When the Co-Cu compound Co6Cu (space group R-3m) is calculated with DFT-PBEsol, the magnetic moment is 1.36 μB per atom.